Simulation summary

Q: What does r2SCAN give for YPd2Al (space group P63/mmc)?
A: The C33 is 153.7 GPa, the C44 is 38.80 GPa, the Poisson's ratio (Voigt–Reuss–Hill average) is 0.343, the aggregate compressional wave velocity VP is 4.750 km/s, the polycrystalline transverse sound velocity is 2.324 km/s and the elastic-constant Debye temperature TD is 292.7 K.

Q: What does r2SCAN give for magnesium fluorotitanate (space group R-3)?
A: The C33 is 85.49 GPa, the C44 is 40.55 GPa, the Poisson's ratio (Voigt–Reuss–Hill average) is -0.076, the aggregate compressional wave velocity VP is 4.461 km/s, the polycrystalline transverse sound velocity is 3.264 km/s and the elastic-constant Debye temperature TD is 443.3 K.

Task: estimate the PBEsol result for La2RhCuB2N2 (space group P-4m2).
Answer: C33 262.0 GPa, C44 68.87 GPa, Poisson's ratio (Voigt–Reuss–Hill average) 0.312, aggregate compressional wave velocity VP 5.818 km/s, polycrystalline transverse sound velocity 3.040 km/s and elastic-constant Debye temperature TD 426.4 K

Q: What does r2SCAN give for NbRhAl5 (space group P4/mmm)?
A: The C33 is 257.6 GPa, the C44 is 81.65 GPa, the Poisson's ratio (Voigt–Reuss–Hill average) is 0.268, the aggregate compressional wave velocity VP is 6.965 km/s, the polycrystalline transverse sound velocity is 3.920 km/s and the elastic-constant Debye temperature TD is 514.8 K.

Task: estimate the PBEsol result for Ir5Ag (space group P4/mmm) (on the lattice of Ir5Cu).
Answer: C33 588.2 GPa, C44 243.0 GPa, Poisson's ratio (Voigt–Reuss–Hill average) 0.288, aggregate compressional wave velocity VP 5.649 km/s, polycrystalline transverse sound velocity 3.082 km/s and elastic-constant Debye temperature TD 427.7 K

Task: estimate the r2SCAN result for BaAu3Ni2 (space group P6/mmm).
Answer: C33 185.6 GPa, C44 56.00 GPa, Poisson's ratio (Voigt–Reuss–Hill average) 0.333, aggregate compressional wave velocity VP 3.630 km/s, polycrystalline transverse sound velocity 1.815 km/s and elastic-constant Debye temperature TD 226.8 K

Q: What does PBEsol give for Y4Au3Sb (space group I4/mmm)?
A: The C33 is 119.2 GPa, the C44 is 8.75 GPa, the Poisson's ratio (Voigt–Reuss–Hill average) is 0.410, the aggregate compressional wave velocity VP is 3.361 km/s, the polycrystalline transverse sound velocity is 1.310 km/s and the elastic-constant Debye temperature TD is 154.9 K.

Q: What does PBEsol give for Ti4PdCu (space group P4/mmm)?
A: The C33 is 177.0 GPa, the C44 is 90.28 GPa, the Poisson's ratio (Voigt–Reuss–Hill average) is 0.326, the aggregate compressional wave velocity VP is 5.841 km/s, the polycrystalline transverse sound velocity is 2.970 km/s and the elastic-constant Debye temperature TD is 399.7 K.

Task: estimate the r2SCAN result for KVSe2 (space group P63/mmc) (in the unit cell of KNbSe2).
Answer: C33 110.7 GPa, C44 30.12 GPa, Poisson's ratio (Voigt–Reuss–Hill average) 0.199, aggregate compressional wave velocity VP 4.463 km/s, polycrystalline transverse sound velocity 2.736 km/s and elastic-constant Debye temperature TD 316.4 K

Task: estimate the r2SCAN result for CdSiH6 (space group R-3).
Answer: C33 75.88 GPa, C44 26.74 GPa, Poisson's ratio (Voigt–Reuss–Hill average) 0.186, aggregate compressional wave velocity VP 4.142 km/s, polycrystalline transverse sound velocity 2.573 km/s and elastic-constant Debye temperature TD 399.4 K

Task: estimate the HSE06 result for Ru4Zn3Sn (space group I4/mmm).
Answer: C33 283.9 GPa, C44 123.1 GPa, Poisson's ratio (Voigt–Reuss–Hill average) 0.327, aggregate compressional wave velocity VP 5.401 km/s, polycrystalline transverse sound velocity 2.737 km/s and elastic-constant Debye temperature TD 377.8 K

Q: What does PBEsol give for Pt6HfGe4 (space group P-6m2)?
A: The C33 is 226.6 GPa, the C44 is 51.09 GPa, the Poisson's ratio (Voigt–Reuss–Hill average) is 0.407, the aggregate compressional wave velocity VP is 3.820 km/s, the polycrystalline transverse sound velocity is 1.513 km/s and the elastic-constant Debye temperature TD is 202.0 K.

Task: estimate the HSE06 result for Al4CN2Se (space group I-42m).
Answer: C33 202.0 GPa, C44 129.7 GPa, Poisson's ratio (Voigt–Reuss–Hill average) 0.243, aggregate compressional wave velocity VP 8.763 km/s, polycrystalline transverse sound velocity 5.105 km/s and elastic-constant Debye temperature TD 715.5 K

Task: estimate the r2SCAN+D3(BJ) result for Sr4PdCuZn2 (space group P-6m2).
Answer: C33 29.04 GPa, C44 6.22 GPa, Poisson's ratio (Voigt–Reuss–Hill average) 0.333, aggregate compressional wave velocity VP 3.028 km/s, polycrystalline transverse sound velocity 1.515 km/s and elastic-constant Debye temperature TD 158.6 K

Q: What does PBEsol give for Mg2ZnBN3 (space group I4/mmm)?
A: The C33 is 268.3 GPa, the C44 is 22.35 GPa, the Poisson's ratio (Voigt–Reuss–Hill average) is 0.335, the aggregate compressional wave velocity VP is 7.141 km/s, the polycrystalline transverse sound velocity is 3.558 km/s and the elastic-constant Debye temperature TD is 543.7 K.

Task: estimate the rev-vdW-DF2 result for Nb3Te2 (space group I4/mmm).
Answer: C33 61.88 GPa, C44 11.57 GPa and Poisson's ratio (Voigt–Reuss–Hill average) 0.281

Q: What does PBEsol give for V5WRu4 (space group P4/mmm)?
A: The C33 is 416.2 GPa, the C44 is 109.4 GPa, the Poisson's ratio (Voigt–Reuss–Hill average) is 0.326, the aggregate compressional wave velocity VP is 6.297 km/s, the polycrystalline transverse sound velocity is 3.200 km/s and the elastic-constant Debye temperature TD is 450.3 K.

Task: estimate the PBEsol result for Nb6ZnBi2 (space group P-62m).
Answer: C33 202.4 GPa, C44 53.83 GPa, Poisson's ratio (Voigt–Reuss–Hill average) 0.348, aggregate compressional wave velocity VP 4.543 km/s, polycrystalline transverse sound velocity 2.192 km/s and elastic-constant Debye temperature TD 274.6 K

Task: estimate the PBEsol result for NaYIn2Br6 (space group R3).
Answer: C33 14.92 GPa, C44 6.34 GPa, Poisson's ratio (Voigt–Reuss–Hill average) 0.370, aggregate compressional wave velocity VP 2.314 km/s, polycrystalline transverse sound velocity 1.052 km/s and elastic-constant Debye temperature TD 109.6 K

Q: What does HSE06 give for strontium hexafluorogermanate (space group R-3m)?
A: The C33 is 128.1 GPa, the C44 is 24.32 GPa, the Poisson's ratio (Voigt–Reuss–Hill average) is 0.359, the aggregate compressional wave velocity VP is 4.385 km/s, the polycrystalline transverse sound velocity is 2.054 km/s and the elastic-constant Debye temperature TD is 295.0 K.

Task: estimate the PBEsol result for LuPd4 (space group I4/m).
Answer: C33 205.6 GPa, C44 71.91 GPa, Poisson's ratio (Voigt–Reuss–Hill average) 0.351, aggregate compressional wave velocity VP 4.311 km/s, polycrystalline transverse sound velocity 2.065 km/s and elastic-constant Debye temperature TD 274.1 K

Q: What does r2SCAN give for Hf2CAs (space group P63/mmc)?
A: The C33 is 345.3 GPa, the C44 is 156.2 GPa, the Poisson's ratio (Voigt–Reuss–Hill average) is 0.229, the aggregate compressional wave velocity VP is 5.406 km/s, the polycrystalline transverse sound velocity is 3.206 km/s and the elastic-constant Debye temperature TD is 420.9 K.

Task: estimate the r2SCAN result for In4AlPSb4 (space group R3m).
Answer: C33 96.78 GPa, C44 21.85 GPa, Poisson's ratio (Voigt–Reuss–Hill average) 0.289, empirically estimated Vickers hardness 3.591 GPa, aggregate compressional wave velocity VP 3.927 km/s and polycrystalline transverse sound velocity 2.139 km/s

Task: estimate the r2SCAN result for Zr2SiGeO8 (space group I-4m2).
Answer: C33 456.7 GPa, C44 97.80 GPa, Poisson's ratio (Voigt–Reuss–Hill average) 0.305, aggregate compressional wave velocity VP 8.369 km/s, polycrystalline transverse sound velocity 4.430 km/s and elastic-constant Debye temperature TD 655.1 K

Task: estimate the HSE06 result for Sr2LaTaO6 (space group R-3) (in the unit cell of Ba2LaTaO6).
Answer: C33 178.7 GPa, C44 49.93 GPa, Poisson's ratio (Voigt–Reuss–Hill average) 0.271, aggregate compressional wave velocity VP 5.310 km/s, polycrystalline transverse sound velocity 2.974 km/s and elastic-constant Debye temperature TD 390.5 K

Q: What does rVV10 give for La3Se4 (space group R-3m)?
A: The C33 is 41.69 GPa, the C44 is 7.18 GPa and the Poisson's ratio (Voigt–Reuss–Hill average) is 0.336.

Q: What does PBEsol give for thallium(I) hexafluoroantimonate (space group R-3m) (R-3m starting geometry)?
A: The C33 is 33.90 GPa, the C44 is 5.01 GPa, the Poisson's ratio (Voigt–Reuss–Hill average) is 0.336, the aggregate compressional wave velocity VP is 2.298 km/s, the polycrystalline transverse sound velocity is 1.141 km/s and the elastic-constant Debye temperature TD is 149.1 K.

Q: What does PBEsol give for CaTiSeO6 (space group P312) (in the unit cell of CaGeSeO6)?
A: The C33 is 144.8 GPa, the C44 is 47.68 GPa, the Poisson's ratio (Voigt–Reuss–Hill average) is 0.322, the aggregate compressional wave velocity VP is 6.970 km/s, the polycrystalline transverse sound velocity is 3.571 km/s and the elastic-constant Debye temperature TD is 525.0 K.

Task: estimate the PBEsol result for Ti2Ir2Co2CdGa (space group P-4m2).
Answer: C33 269.1 GPa, C44 113.4 GPa, Poisson's ratio (Voigt–Reuss–Hill average) 0.332, aggregate compressional wave velocity VP 5.240 km/s, polycrystalline transverse sound velocity 2.630 km/s and elastic-constant Debye temperature TD 366.8 K

Task: estimate the PBEsol result for Mo4Al (space group I4/m).
Answer: C33 390.7 GPa, C44 125.1 GPa, Poisson's ratio (Voigt–Reuss–Hill average) 0.294, aggregate compressional wave velocity VP 6.564 km/s, polycrystalline transverse sound velocity 3.546 km/s and elastic-constant Debye temperature TD 476.3 K

Task: estimate the rev-vdW-DF2 result for Ac2SiCl2 (space group P-3m1).
Answer: C33 53.66 GPa, C44 34.28 GPa and Poisson's ratio (Voigt–Reuss–Hill average) 0.285

Q: What does r2SCAN give for Ti6CoPd (space group I4/mmm)?
A: The C33 is 174.7 GPa, the C44 is 77.28 GPa, the Poisson's ratio (Voigt–Reuss–Hill average) is 0.312, the aggregate compressional wave velocity VP is 6.049 km/s, the polycrystalline transverse sound velocity is 3.160 km/s and the elastic-constant Debye temperature TD is 421.4 K.